Computed values

DFT-r2SCAN run on Y4CS3 [Cmmm] (remark: metallic, and in good metals electrons carry most of the heat) finished: B/G ratio = 1.46, longitudinal wave speed c_L = 6.38 km/s, transverse sound velocity = 3.82 km/s, mean sound speed = 4.23 km/s, θ_D = 463 K, theoretical minimum κ_L = 1.1 W/m-K
DFT-r2SCAN run on gamma-orthorhombic elemental boron finished: shortest B–B distance = 1.66 angstrom